Fe2Ge3 in Pcca, orthorhombic | r2SCAN | computed band gap: 0.5 eV